Calculated properties

Ag1 As1 Ca1 in P63/mmc by r2SCAN (remark: doubtful: the gap is so narrow that the bands may be crossed or inverted) => computed lowest direct band-gap energy E_dir 0.061 eV